Simulation summary

Sn on the Ni site at the (110) twin boundary in MnP-type NiSi, 1.47 solute atoms/nm² by r²SCAN (remark: not checked against measurements) -> segregation energy from the same sort of site in bulk NiSi (negative if bound) (most stable site) -0.80 eV